Computed values

Compound  Space group  Theory  Remark  Result
IrCu2Al7  P4/mnc  DFT (r2SCAN)  -  plasma frequency anisotropy ωp,mid/ωp,max along the principal axes 1; solar absorptance of a flat surface 39 %; luminous transmittance in daylight (10 nm film) 13 %; −ε1/ε2 at 532 nm 0.0244; optical reflectivity at a wavelength of 532 nm 61 %; polarization contrast in reflectance at 532 nm 6 points
yttrium zinc telluride Y4ZnTe3  Cmmm, no. 65  r²SCAN+rVV10  -  plasma frequency anisotropy ωp,mid/ωp,max along the principal axes 0.94; solar absorptance of a flat surface 57 %; luminous transmittance in daylight (10 nm film) 55 %; −ε1/ε2 at 633 nm 0.00; optical reflectivity at a wavelength of 633 nm 34 %; polarization contrast in reflectance at 633 nm 3 points
Nb3Mo2Ru  Cmmm  DFT (r2SCAN)  -  plasma frequency anisotropy ωp,mid/ωp,max along the principal axes 0.99; solar absorptance of a flat surface 35 %; luminous transmittance in daylight (200 nm film) 0.00 %; −ε1/ε2 at 555 nm 0.15; optical reflectivity at a wavelength of 555 nm 62 %; polarization contrast in reflectance at 555 nm 1 points
CsAu3Te3  Pm-3n  DFT (r2SCAN)  -  plasma frequency anisotropy ωp,mid/ωp,max along the principal axes 1; solar absorptance of a flat surface 65 %; luminous transmittance in daylight (10 nm film) 71 %; −ε1/ε2 at 633 nm 0.21; optical reflectivity at a wavelength of 633 nm 40 %; polarization contrast in reflectance at 633 nm 0 points
hafnium boride Hf3B4  Immm, no. 71  DFT (r2SCAN)  -  plasma frequency anisotropy ωp,mid/ωp,max along the principal axes 0.67; solar absorptance of a flat surface 50 %; luminous transmittance in daylight (10 nm film) 34 %; −ε1/ε2 at 633 nm 0.00; optical reflectivity at a wavelength of 633 nm 43 %; polarization contrast in reflectance at 633 nm 8 points
zirconium lead oxide Zr6Pb2O  P4/mnc, no. 128  DFT (r2SCAN)  -  plasma frequency anisotropy ωp,mid/ωp,max along the principal axes 1; solar absorptance of a flat surface 43 %; luminous transmittance in daylight (200 nm film) 0.00 %; −ε1/ε2 at 555 nm 0.00; optical reflectivity at a wavelength of 555 nm 48 %; polarization contrast in reflectance at 555 nm 3 points
Tb4Zn3Al  Pmmm  DFT (r2SCAN)  -  plasma frequency anisotropy ωp,mid/ωp,max along the principal axes 0.97; solar absorptance of a flat surface 46 %; luminous transmittance in daylight (10 nm film) 22 %; −ε1/ε2 at 633 nm 0.00; optical reflectivity at a wavelength of 633 nm 53 %; polarization contrast in reflectance at 633 nm 1 points
half-Heusler NbCoSb  -  DFT (r2SCAN)  -  plasma frequency anisotropy ωp,mid/ωp,max along the principal axes 1; solar absorptance of a flat surface 53 %; luminous transmittance in daylight (200 nm film) 0.00 %; −ε1/ε2 at 555 nm 0.00; optical reflectivity at a wavelength of 555 nm 58 %; polarization contrast in reflectance at 555 nm 0 points
V2WMo  F-43m  DFT (r2SCAN)  -  plasma frequency anisotropy ωp,mid/ωp,max along the principal axes 1; solar absorptance of a flat surface 35 %; luminous transmittance in daylight (200 nm film) 0.00 %; −ε1/ε2 at 555 nm 0.00; optical reflectivity at a wavelength of 555 nm 58 %; polarization contrast in reflectance at 555 nm 0 points
lithium lanthanum selenide LiLa3Se4  Pm-3m, no. 221  r²SCAN+rVV10  -  plasma frequency anisotropy ωp,mid/ωp,max along the principal axes 1; solar absorptance of a flat surface 65 %; luminous transmittance in daylight (10 nm film) 79 %; −ε1/ε2 at 633 nm 0.00; optical reflectivity at a wavelength of 633 nm 9 %; polarization contrast in reflectance at 633 nm 0 points
barium tin antimonide Ba4SnSb  I4mm, no. 107  DFT (r2SCAN)  -  plasma frequency anisotropy ωp,mid/ωp,max along the principal axes 1; solar absorptance of a flat surface 64 %; luminous transmittance in daylight (10 nm film) 46 %; −ε1/ε2 at 633 nm 0.00; optical reflectivity at a wavelength of 633 nm 36 %; polarization contrast in reflectance at 633 nm 16 points
CoGa3  P42/mnm  DFT (r2SCAN)  -  plasma frequency anisotropy ωp,mid/ωp,max along the principal axes 0.95; solar absorptance of a flat surface 51 %; luminous transmittance in daylight (200 nm film) 0.00 %; −ε1/ε2 at 555 nm 0.00; optical reflectivity at a wavelength of 555 nm 50 %; polarization contrast in reflectance at 555 nm 5 points
hafnium niobium carbide Hf5NbC6  C2/m, no. 12  DFT (r2SCAN)  -  plasma frequency anisotropy ωp,mid/ωp,max along the principal axes 0.99; solar absorptance of a flat surface 54 %; luminous transmittance in daylight (200 nm film) 0.00 %; −ε1/ε2 at 555 nm 0.00; optical reflectivity at a wavelength of 555 nm 41 %; polarization contrast in reflectance at 555 nm 0 points
B31 NiSi  -  DFT (r2SCAN)  -  plasma frequency anisotropy ωp,mid/ωp,max along the principal axes 0.96; solar absorptance of a flat surface 47 %; luminous transmittance in daylight (10 nm film) 22 %; −ε1/ε2 at 250 nm 0.00; optical reflectivity at a wavelength of 250 nm 48 %; polarization contrast in reflectance at 250 nm 5 points
palladium telluride Pd3Te2  Cmcm, no. 63  DFT (r2SCAN)  -  plasma frequency anisotropy ωp,mid/ωp,max along the principal axes 0.95; solar absorptance of a flat surface 35 %; luminous transmittance in daylight (10 nm film) 37 %; −ε1/ε2 at 633 nm 0.84; optical reflectivity at a wavelength of 633 nm 67 %; polarization contrast in reflectance at 633 nm 6 points
chromium hafnium nitride CrHf4N5  R-3m, no. 166  DFT (r2SCAN)  -  plasma frequency anisotropy ωp,mid/ωp,max along the principal axes 1; solar absorptance of a flat surface 24 %; luminous transmittance in daylight (10 nm film) 58 %; −ε1/ε2 at 633 nm 2.71; optical reflectivity at a wavelength of 633 nm 86 %; polarization contrast in reflectance at 633 nm 2 points
Sc4SbTe3  P6_3/mmc, no. 194  DFT (r2SCAN)  -  plasma frequency anisotropy ωp,mid/ωp,max along the principal axes 1; solar absorptance of a flat surface 60 %; luminous transmittance in daylight (10 nm film) 55 %; −ε1/ε2 at 633 nm 0.00; optical reflectivity at a wavelength of 633 nm 34 %; polarization contrast in reflectance at 633 nm 1 points
barium tin antimonide BaSnSb2  P2_1/m, no. 11  r²SCAN+rVV10  only rough, in a semimetal  plasma frequency anisotropy ωp,mid/ωp,max along the principal axes 0.79
Au2TeS2  C2/m  r²SCAN+rVV10  -  plasma frequency anisotropy ωp,mid/ωp,max along the principal axes 0.95; solar absorptance of a flat surface 44 %; luminous transmittance in daylight (200 nm film) 0.00 %; −ε1/ε2 at 555 nm 0.08; optical reflectivity at a wavelength of 555 nm 51 %; polarization contrast in reflectance at 555 nm 33 points
palladium germanide Pd8Ge  I4/mmm, no. 139  r²SCAN+rVV10  -  plasma frequency anisotropy ωp,mid/ωp,max along the principal axes 0.92; solar absorptance of a flat surface 28 %; luminous transmittance in daylight (10 nm film) 23 %; −ε1/ε2 at 633 nm 0.63; optical reflectivity at a wavelength of 633 nm 68 %; polarization contrast in reflectance at 633 nm 3 points
calcium thallium aluminum oxide Ca7Tl2AlO2  Cmmm, no. 65  DFT (r2SCAN)  -  plasma frequency anisotropy ωp,mid/ωp,max along the principal axes 0.84; solar absorptance of a flat surface 55 %; −ε1/ε2 at 1550 nm 0.00; optical reflectivity at a wavelength of 1550 nm 45 %; polarization contrast in reflectance at 1550 nm 29 points
titanium aluminum oxide Ti3AlO  Cmcm, no. 63  DFT (r2SCAN)  -  plasma frequency anisotropy ωp,mid/ωp,max along the principal axes 0.65; solar absorptance of a flat surface 45 %; luminous transmittance in daylight (10 nm film) 23 %; −ε1/ε2 at 633 nm 0.00; optical reflectivity at a wavelength of 633 nm 52 %; polarization contrast in reflectance at 633 nm 5 points
Zr2CS MAX phase  -  DFT (r2SCAN)  -  plasma frequency anisotropy ωp,mid/ωp,max along the principal axes 1; solar absorptance of a flat surface 47 %; luminous transmittance in daylight (10 nm film) 40 %; −ε1/ε2 at 633 nm 0.00; optical reflectivity at a wavelength of 633 nm 48 %; polarization contrast in reflectance at 633 nm 15 points
intermetallic Ca3Pd2Ga2  Pbcm, no. 57  DFT (r2SCAN)  -  plasma frequency anisotropy ωp,mid/ωp,max along the principal axes 0.68; solar absorptance of a flat surface 36 %; luminous transmittance in daylight (10 nm film) 34 %; −ε1/ε2 at 633 nm 0.66; optical reflectivity at a wavelength of 633 nm 66 %; polarization contrast in reflectance at 633 nm 18 points
TiVGeC  P6_3mc, no. 186  DFT (r2SCAN)  -  plasma frequency anisotropy ωp,mid/ωp,max along the principal axes 1; solar absorptance of a flat surface 46 %; luminous transmittance in daylight (10 nm film) 24 %; −ε1/ε2 at 633 nm 0.00; optical reflectivity at a wavelength of 633 nm 48 %; polarization contrast in reflectance at 633 nm 3 points
intermetallic CaAu6Bi2  P3m1, no. 156  DFT (r2SCAN)  -  plasma frequency anisotropy ωp,mid/ωp,max along the principal axes 1; solar absorptance of a flat surface 41 %; luminous transmittance in daylight (10 nm film) 16 %; −ε1/ε2 at 633 nm 0.00; optical reflectivity at a wavelength of 633 nm 58 %; polarization contrast in reflectance at 633 nm 3 points
Ca7Bi3O2  Cmmm  DFT (r2SCAN)  -  plasma frequency anisotropy ωp,mid/ωp,max along the principal axes 0.88; solar absorptance of a flat surface 68 %; −ε1/ε2 at 1550 nm 0.26; optical reflectivity at a wavelength of 1550 nm 50 %; polarization contrast in reflectance at 1550 nm 16 points
intermetallic Cu2Sn  P4/nmm, no. 129  DFT (r2SCAN)  -  plasma frequency anisotropy ωp,mid/ωp,max along the principal axes 1; solar absorptance of a flat surface 23 %; −ε1/ε2 at 1550 nm 1.54; optical reflectivity at a wavelength of 1550 nm 90 %; polarization contrast in reflectance at 1550 nm 2 points
intermetallic CoRu7  P-6m2, no. 187  DFT (r2SCAN)  -  plasma frequency anisotropy ωp,mid/ωp,max along the principal axes 0.98; solar absorptance of a flat surface 27 %; luminous transmittance in daylight (200 nm film) 0.00 %; −ε1/ε2 at 555 nm 0.24; optical reflectivity at a wavelength of 555 nm 72 %; polarization contrast in reflectance at 555 nm 3 points
bismuth copper sulfide Bi5Cu4S10  C2/m, no. 12  DFT (r2SCAN)  -  plasma frequency anisotropy ωp,mid/ωp,max along the principal axes 0.81; solar absorptance of a flat surface 64 %; luminous transmittance in daylight (200 nm film) 0.00 %; −ε1/ε2 at 555 nm 0.00; optical reflectivity at a wavelength of 555 nm 40 %; polarization contrast in reflectance at 555 nm 4 points
FeNi2B  Pnma  DFT (r2SCAN)  -  plasma frequency anisotropy ωp,mid/ωp,max along the principal axes 0.95; solar absorptance of a flat surface 37 %; luminous transmittance in daylight (10 nm film) 20 %; −ε1/ε2 at 633 nm 0.13; optical reflectivity at a wavelength of 633 nm 60 %; polarization contrast in reflectance at 633 nm 3 points
La2Al3Sn  P6/mmm  DFT (r2SCAN)  -  plasma frequency anisotropy ωp,mid/ωp,max along the principal axes 1; solar absorptance of a flat surface 48 %; luminous transmittance in daylight (200 nm film) 0.00 %; −ε1/ε2 at 555 nm 0.00; optical reflectivity at a wavelength of 555 nm 46 %; polarization contrast in reflectance at 555 nm 0 points